ωB97M-V//r2SCAN+rVV10 with a CCSD(T) cluster correction gives the reaction PH3(g) + Cl* → PH2* + HCl(g) (exchange with a surface group; the two bonds swap partners) at a surface Ge atom next to Si on Si(001)-(2×1)-Cl surface (cell cross-section 2.36 nm² parallel to the surface) (remark: not checked against measurements; includes a rearrangement after desorption) a maximum uphill energy along the full pathway through desorption, from any state to any later one of 0.81 eV.
r2SCAN+rVV10 predicts that the etch step *PtBr + *Br → PtBr2(g) (the Pt is an adatom, and takes Br from the terrace) on (111) surface of platinum carrying 0.9 Br per nm² on the terrace (simulation cell with a 1.07 nm² cross-section parallel to the surface) (remark: not checked against measurements; a higher saddle may lie on the way; its electronic state is in doubt; the open-shell product is less sure) has an effective activation energy Ea,eff (largest uphill climb from any state to a later one, desorption included) of 3.99 eV.
RPBE//r2SCAN+rVV10 gives the etch step *Ti + *OH + HF(g) → *Ti-F + H2O(g) (HF turning OH into H2O; once the site has reacted with 1 HF) on bare anatase TiO2(101) (1.16 nm² cell) (remark: not checked against measurements; a better way to the gas may need less; the barrier may be largely the molecule's release from another site) an effective activation energy Ea,eff (largest uphill climb from any state to a later one, desorption included) of 0.29 eV.
RPBE//r2SCAN+rVV10 gives the etch step *AlF2 + *O + HF(g) + H2O(g) → *AlF2-F + *O-H + H2O(g) (HF splitting its H-F bond over AlF2 and O, with H2O as the proton's relay) on a-Al2O3 surface at a coverage of 7.2 F nm⁻² (initial bond lengths of the site's one Al: Al–F 1.65 and 1.72 Å, Al–O 1.79 and 1.82 Å, 1.11 nm² surface cell) (remark: not checked against measurements; a better way to the gas may need less; a higher saddle may lie on the way; one patch of a glass that a learned potential made; one site of one small amorphous model; other bonds change too; the barrier may be largely the molecule's release from another site; the saddle covers only a later part of the step; the surface is metastable, as it has a lower form) a largest forward energy span between any two states of the reaction profile, including desorption of 1.02 eV.
RPBE//r2SCAN+rVV10 gives the etch step *MoF3 + *F → MoF4(g) (the Mo is an adatom, and takes F from the terrace) on (110) surface of molybdenum carrying 8.0 F per nm² on the terrace (simulation cell with a 1.12 nm² cross-section parallel to the surface) (remark: not checked against measurements; the open-shell product is less sure) an effective activation energy Ea,eff (largest uphill climb from any state to a later one, desorption included) of 1.99 eV.
RPBE on rescaled rev-vdW-DF2 geometries predicts that N out-diffusion at the Ru(10-10) surface (N_sub → N_ads at 1.4 atoms nm⁻², minimum-energy sites, subsurface site taken within the first 2.15 Å) has an overall barrier height excluding zero-point energy of 0.00 eV.
ωB97M-V//r2SCAN+rVV10 predicts that the reaction N-H* + Sn(NMe2)4 → N-Sn(NMe2)3* + HNMe2 (first ligand exchange) on β-Si3N4(0001), surface coverage 6.0 NH2 nm⁻² and 6.0 NH nm⁻² (cell cross-section 1.50 nm² parallel to the surface) (remark: r2SCAN+rVV10 missed its lab check on barriers; a higher saddle may lie on the way; includes a rearrangement after desorption) has a maximum uphill energy along the full pathway through desorption, from any state to any later one of 1.19 eV.
r2SCAN+rVV10 gives the etch step *AgBr + *Br → AgBr2(g) (the Ag is an adatom, and takes Br from the terrace) on (111) surface of silver carrying 3.5 Br per nm² on the terrace (simulation cell with a 1.15 nm² cross-section parallel to the surface) (remark: not checked against measurements; another form of the site takes a further ligand with no barrier; the open-shell product is less sure) an effective activation energy Ea,eff (largest uphill climb from any state to a later one, desorption included) of 3.67 eV.
rev-vdW-DF2 predicts that inward transport of atomic hydrogen at the NiSi2 (111) facet terminated by silicon (9.8 at./nm² of adsorbed H (5 per simulation cell), weakest-bound atom migrating from the shallower (≤ 2.58 Å) to the deeper (2.58–5.16 Å) subsurface region, most stable site in each, others as surface spectators) (remark: not checked against measurements) has an overall barrier height excluding zero-point energy of 0.45 eV, a change in the energy barrier on including zero-point energy of 0 eV and an attempt frequency at 300 °C of 7.9e+12 s⁻¹.
ωB97M-V//r2SCAN+rVV10 predicts that the reaction Ge2H6(g) + Cl* → GeH3* + GeH3Cl(g) (exchange with a surface group; the two bonds swap partners) at a surface Si atom on Cl-covered Si(001)-2×1 (2.36 nm² cell) (remark: not checked against measurements; includes a rearrangement after desorption) has a maximum uphill energy along the full pathway through desorption, from any state to any later one of 2.40 eV.
rev-vdW-DF2//r2SCAN+rVV10 gives the etch step *Hf + *OH + HBr(g) → *Hf-Br + H2O(g) (HBr turning OH into H2O) on a-HfO2 surface, OH coverage 6.7 nm⁻² (simulation cell with a 1.19 nm² cross-section parallel to the surface) (remark: not checked against measurements; no saddle was found; one patch of a glass that a learned potential made; the barrier from the intact adsorbed state is unknown) an effective activation energy Ea,eff (largest uphill climb from any state to a later one, desorption included) of 0.53 eV.
BEEF-vdW on rescaled rev-vdW-DF2 geometries predicts that inward O diffusion at Al-terminated θ-CuAl2(001) (9.6 at./nm² of adsorbed O (7 per simulation cell), weakest-bound atom migrating from the shallower (≤ 2.15 Å) to the deeper (2.15–5 Å) subsurface region, most stable site in each, others as surface spectators) (remark: not checked against measurements; the layer reconstructs the surface, and other reconstructions may be lower; a host atom moved far off its site; a whole plane shifted sideways, so it may depend on the slab's size) has an overall barrier height excluding zero-point energy of 1.23 eV.
rev-vdW-DF2//r2SCAN+rVV10 predicts that the reaction SiH3(g) + H* → SiH4(g) (abstraction by a radical) at a surface Ge atom on H-passivated Ge(111) (cell cross-section 1.25 nm² parallel to the surface) (remark: r2SCAN+rVV10 missed its lab check on barriers; its electronic state is in doubt; no saddle was found; the barrier from the intact adsorbed state is unknown) has a maximum uphill energy along the full pathway through desorption, from any state to any later one of 0.15 eV.
rev-vdW-DF2 predicts that outward diffusion of H at the Al-terminated Al3Ti(110) surface (1.4 H atoms/nm², from its most stable site 2.15 to 4.3 Å deep to that up to 2.15 Å deep) (remark: not checked against measurements) has an overall barrier height excluding zero-point energy of 0.21 eV, a change in the energy barrier on including zero-point energy of -0.01 eV and an attempt frequency at 300 °C of 7.6e+12 s⁻¹.
HSE06-D3(BJ)//r2SCAN+rVV10 gives the reaction O-SiH2(NEt2)* + H → O-SiH(NEt2)* + H2 (hydrogen abstraction by a radical; following O-H* + SiH2(NEt2)2 → O-SiH2(NEt2)* + HNEt2; the grafted Si is bonded to one O of the surface) on α-cristobalite SiO2(101) with 4.9 single silanols per nm² (1.63 nm² cell) (remark: not checked against measurements; no saddle was found) a maximum uphill energy along the full pathway through desorption, from any state to any later one of 0.07 eV.
HSE06-D3(BJ)//r2SCAN+rVV10 gives the reaction O-Hf(C5H5)(NMe2)2* + H2O → O-Hf(C5H5)(NMe2)(OH)* + HNMe2 (co-reactant's ligand exchange; following O-H* + HfCp(NMe2)3 → O-Hf(C5H5)(NMe2)2* + HNMe2; the grafted Hf is bonded to one O and one OH of the surface) on hydroxyl-terminated hexagonal La2O3(0001) with a surface OH density of 10.0 nm⁻² (cell cross-section 1.20 nm² parallel to the surface) (remark: r2SCAN+rVV10 missed its lab check on barriers; includes a rearrangement after desorption; the barrier may be largely the molecule's release from another site) a maximum uphill energy along the full pathway through desorption, from any state to any later one of 0.27 eV.
ωB97M-V//r2SCAN+rVV10 gives the etch step *NH2 + *NH → *N + NH3(g) (NH3 forming from NH2 and a neighbouring NH; once the site has reacted with 3 HCl) on bare AlN(10-10) surface (simulation cell with a 0.93 nm² cross-section parallel to the surface) (remark: not checked against measurements; a better way to the gas may need less; the initial surface may have a lower form) an effective activation energy Ea,eff (largest uphill climb from any state to a later one, desorption included) of 4.48 eV.
r2SCAN+rVV10 on rescaled rev-vdW-DF2 geometries gives inward diffusion of F at the Al/Co-terminated CoAl(110) surface (1.5 F atoms/nm², from its most stable site on the surface to that up to 2.15 Å deep) (remark: not checked against measurements; the slab may have a lower magnetic state) an overall barrier height excluding zero-point energy of 4.39 eV.
r2SCAN+rVV10 predicts that the etch step (*Cl)(*O)2ZnCl → the surface without it + ZnCl2(g) (ZnCl2 leaving; once the site has reacted with 2 HCl) on clean amorphous InGaZnO4 surface (simulation cell with a 1.16 nm² cross-section parallel to the surface) (remark: not checked against measurements; one patch of a glass that a learned potential made; other bonds change too; the products lie above the transition state; the saddle covers only part of the step) has an effective activation energy Ea,eff (largest uphill climb from any state to a later one, desorption included) of 2.28 eV.
r2SCAN+rVV10 on rescaled rev-vdW-DF2 geometries gives inward diffusion of H at the Co/Si-terminated CoSi(100) surface (the most weakly bound atom of an adsorbed layer of 10.3 H atoms/nm² (8 per cell), with the others left on the surface, from its most stable site on the surface to that up to 2.15 Å deep) (remark: not checked against measurements; the slab may have a lower magnetic state; metastable, as a structure with two adatoms bonded lies lower) an overall barrier height excluding zero-point energy of 1.10 eV.
rev-vdW-DF2 predicts that H out-diffusion at Al-terminated Al3Ta(110) (least tightly bound of 7 adsorbed H per cell (10.0 per nm²), returning to its most stable surface site from its most stable site up to 2.15 Å below, with the others kept on the surface) (remark: not checked against measurements) has an overall barrier height excluding zero-point energy of 0.20 eV, a change in the energy barrier on including zero-point energy of -0.02 eV and an attempt frequency at 300 °C of 9.1e+12 s⁻¹.
r2SCAN+rVV10 on rescaled rev-vdW-DF2 geometries predicts that outward diffusion of O at the Ni/Si-terminated NiSi(111) surface (axes b < a < c, the most weakly bound atom of an adsorbed layer of 5.2 O atoms/nm² (4 per cell), with the others left on the surface, from its most stable site up to 2.15 Å deep to that on the surface) (remark: not checked against measurements; the layer reconstructs the surface, and other reconstructions may be lower; the saddle leads to a state with a displaced host atom) has an overall barrier height excluding zero-point energy of 0.85 eV.
rev-vdW-DF2 predicts that outward diffusion of H at the Al/Rh-terminated RhAl(110) surface (1.3 H atoms/nm², from its most stable site 2.15 to 4.3 Å deep to that up to 2.15 Å deep) (remark: not checked against measurements) has an overall barrier height excluding zero-point energy of 0.22 eV, a change in the energy barrier on including zero-point energy of -0.03 eV and an attempt frequency at 300 °C of 8.5e+12 s⁻¹.
rev-vdW-DF2 gives outward diffusion of N at the Rh(111) surface (1.8 N atoms/nm², from its most stable site 2.15 to 4.3 Å deep to that up to 2.15 Å deep) an overall barrier height excluding zero-point energy of 1.81 eV, a change in the energy barrier on including zero-point energy of 0 eV and an attempt frequency at 300 °C of 5.8e+12 s⁻¹.
RPBE on rescaled rev-vdW-DF2 geometries predicts that the inward H diffusion step at the Al3Sc(111) surface terminated by Al and Sc (H coverage 1.1 atoms/nm², from the most stable surface site to the most stable subsurface site up to 2.15 Å deep) (remark: not checked against measurements) has an overall barrier height excluding zero-point energy of 0.68 eV.
RPBE on rescaled rev-vdW-DF2 geometries gives inward diffusion of B at the Si-terminated TaSi2(10-12) surface (1.0 B atoms/nm², from its most stable site on the surface to that up to 2.15 Å deep) (remark: not checked against measurements) an overall barrier height excluding zero-point energy of 1.28 eV.
BEEF-vdW on rescaled rev-vdW-DF2 geometries predicts that outward diffusion of H at the Ni-terminated δ-Ni2Si(100) surface (axes b < a < c, 1.9 H atoms/nm², from its most stable site 2.15 to 4.3 Å deep to that up to 2.15 Å deep) (remark: not checked against measurements) has an overall barrier height excluding zero-point energy of 0.29 eV.
ωB97M-V//r2SCAN+rVV10 predicts that the reaction O-H* + Zr(NMe2)4 → O-Zr(NMe2)3* + HNMe2 (first ligand exchange) on amorphous Ta2O5 with 4.7 OH groups per square nanometer (cell cross-section 1.27 nm² parallel to the surface) (remark: r2SCAN+rVV10 missed its lab check on barriers; a barrierless path may exist; a lower path may exist; one patch of a glass that a learned potential made; other bonds change too) has a maximum uphill energy along the full pathway through desorption, from any state to any later one of 0.47 eV.
r2SCAN+rVV10 on rescaled rev-vdW-DF2 geometries predicts that inward diffusion of B at the ferromagnetic Co(0001) surface (B coverage 2.1 atoms/nm², from the most stable surface site to the most stable subsurface site up to 2.15 Å deep) (remark: not checked against measurements) has an overall barrier height excluding zero-point energy of 1.66 eV.
rev-vdW-DF2//r2SCAN+rVV10 gives the reaction F* + BF2* → BF3 (ligand's removal by a reducing agent's fragment; following BF3 → BF2* + F*; the grafted B is bonded to one Ir of the surface) on Ir(111) surface, no adsorbates or surface termination groups (cell cross-section 1.02 nm² parallel to the surface) (remark: not checked against measurements; no saddle was found) a maximum uphill energy along the full pathway through desorption, from any state to any later one of 0.18 eV.
r2SCAN+rVV10 predicts that the ligand transfer F* + Ga(CH3)3 → CH3* + GaF(CH3)2, which hands CH3 to a top Ga atom (originally bonded to 3 F and 2 O) on fluorinated β-Ga2O3(010) with 11.6×10¹⁴ F/cm² (simulation cell with a 1.37 nm² cross-section parallel to the surface) (remark: this method missed its lab check on barriers; no saddle was found; the barrier from the intact adsorbed state is unknown; the product has a lower form; the surface is metastable, as it has a lower form) has an effective activation energy Ea,eff (largest uphill climb from any state to a later one, desorption included) of 2.93 eV.
rev-vdW-DF2 gives out-diffusion of H at the tetragonal WSi2(112) surface with Si termination (θ_H = 9.7 nm⁻² (8 atoms/cell), least-bound atom, IS: lowest minimum at depth 2.15–4.3 Å, FS: lowest subsurface minimum at depth ≤ 2.15 Å, rest of the adlayer still adsorbed) (remark: not checked against measurements) an overall barrier height excluding zero-point energy of 0.03 eV, a change in the energy barrier on including zero-point energy of -0.04 eV and an attempt frequency at 300 °C of 1.1e+13 s⁻¹.